Sr2CaSbBrCl2 (P4/mmm); DFT (PBEsol) (remark: doubtful: the cell and its end members may not have kept one structure); mixing energy relative to Sr2CaSbBr3 and Sr2CaSbCl3 in the P4/mmm structure 1.192 meV per atom